Simulation summary

Compound & Space group & System & Method & Remark & Result \\
\hline
tetragonal SnCu2Au2Sb & I4mm & (100) facet, 6.2 Å slab & PBEsol & doubtful & average DOS within approximately ±0.2 eV of the Fermi level 0.343 states/eV per atom \\
VMo2 & Cmcm & (110) surface, 12.0 Å film & PBEsol & - & average DOS within approximately ±0.2 eV of the Fermi level 0.894 states/eV per atom \\
tetragonal Pd3MoHf4 & P4/mmm & - & HSE06 & - & average DOS within approximately ±0.2 eV of the Fermi level 0.671 states/eV per atom \\
monoclinic Ni4Pd3Co2 & C2/m & (110) facet, 10.2 Å slab & PBEsol & - & average DOS within approximately ±0.2 eV of the Fermi level 1.288 states/eV per atom; spin polarization ratio near the Fermi energy -77.09 %; maximum local spin moment 2.041 μB \\
tetragonal GaAu3Mg4 & P4/mmm & (110) facet, 11.6 Å slab & r²SCAN & - & average DOS within approximately ±0.2 eV of the Fermi level 0.325 states/eV per atom \\
Ti4RhCo & P4/mmm & (101) surface, 11.4 Å film & r2SCAN+rVV10 & - & average DOS within approximately ±0.2 eV of the Fermi level 0.759 states/eV per atom; spin polarization ratio near the Fermi energy 1.58 %; maximum local spin moment 1.270 μB \\
cubic ZnNiRuSc & F-43m & (110) facet, 4.3 Å slab & HSE06 & - & average DOS within approximately ±0.2 eV of the Fermi level 0.636 states/eV per atom \\
orthorhombic AuBa3 & Cmcm & - & r²SCAN & - & average DOS within approximately ±0.2 eV of the Fermi level 1.230 states/eV per atom \\
tetragonal Ti2As & I4/mmm & (001) facet, 21.1 Å slab & r2SCAN+rVV10 & - & average DOS within approximately ±0.2 eV of the Fermi level 0.830 states/eV per atom \\
monoclinic Al4CuCo3 & P2/m & - & r2SCAN+rVV10 & - & average DOS within approximately ±0.2 eV of the Fermi level 0.503 states/eV per atom \\
tetragonal NbTiZr2N4 & P4mm & (110) facet, 6.7 Å slab & r²SCAN & doubtful & average DOS within approximately ±0.2 eV of the Fermi level 0.425 states/eV per atom \\
triclinic Cu2Ag7 & P-1 & (100) facet, 4.8 Å slab & r²SCAN & doubtful: a label or description may not fit the structure that was computed & average DOS within approximately ±0.2 eV of the Fermi level 0.324 states/eV per atom \\
tetragonal Mo5V4 & I4/mmm & (110) facet, 19.4 Å slab & r2SCAN+SOC & - & average DOS within approximately ±0.2 eV of the Fermi level 0.702 states/eV per atom \\
hexagonal VCaGe3 & P63/mmc & - & r²SCAN & - & average DOS within approximately ±0.2 eV of the Fermi level 0.380 states/eV per atom \\
tetragonal Au3Ca2Sr & P4/mmm & (101) facet, 13.8 Å slab & r2SCAN+SOC & - & average DOS within approximately ±0.2 eV of the Fermi level 0.601 states/eV per atom \\
trigonal LaCa4Sr2 & P3m1 & (11-20) facet, 9.7 Å slab & PBEsol & - & average DOS within approximately ±0.2 eV of the Fermi level 1.532 states/eV per atom \\
orthorhombic W6NbTa5 & Immm & (001) facet, 20.4 Å slab & LDA & - & average DOS within approximately ±0.2 eV of the Fermi level 0.768 states/eV per atom \\
tetragonal VTi & P4/nmm & (001) facet, 12.9 Å slab & LDA & - & average DOS within approximately ±0.2 eV of the Fermi level 1.615 states/eV per atom \\
rhombohedral GaZnAg2Sc4 & R-3m & (11-20) facet, 11.8 Å slab & PBEsol & - & average DOS within approximately ±0.2 eV of the Fermi level 0.990 states/eV per atom \\
tetragonal AgBa5 & P4/mmm & (110) facet, 11.7 Å slab & r2SCAN+SOC & - & average DOS within approximately ±0.2 eV of the Fermi level 1.366 states/eV per atom \\
cubic CuAgYLa & F-43m & (110) facet, 7.6 Å slab & MS-PBEl & - & average DOS within approximately ±0.2 eV of the Fermi level 1.008 states/eV per atom \\
AgPtY & - & (010) slab, ~14 Å thick, indexed on the ordered crystal's axes & r²SCAN & - & average DOS within approximately ±0.2 eV of the Fermi level 0.445 states/eV per atom \\
D019 PtCo3 & - & (0001) facet, 8.2 Å slab & HSEsol & doubtful & average DOS within approximately ±0.2 eV of the Fermi level 0.230 states/eV per atom; spin polarization ratio near the Fermi energy -24.51 % \\
tetragonal AgAuHf & P4/nmm & (100) facet, 6.9 Å slab & PBEsol & - & average DOS within approximately ±0.2 eV of the Fermi level 0.692 states/eV per atom \\